First-principles data

Task: estimate the PET-MAD-S 1.6 (machine-learned potential) result for the (001) surface of PdTe2 [Pa-3] (9.8 Å film).
Answer: specific surface energy 0.19 J/m^2

Q: What does r2SCAN+rVV10 give for HfTiSe2Te2 [P3m1] (remark: doubtful)?
A: The density of states N(E) averaged over approximately EF ± 0.4 eV is 0.241 states/eV per atom.

Task: estimate the DFT (PBE) result for the Al5Mo (10-10) surface [P6_322, #182] (12.7 Å film) (remark: doubtful: it includes the strain energy of another functional's geometry).
Answer: specific surface energy 1.92 J/m^2

Task: estimate the HSE06 hybrid DFT result for VScAs2Cl2 [Pm, #6].
Answer: calculated direct gap Eg,dir 1.082 eV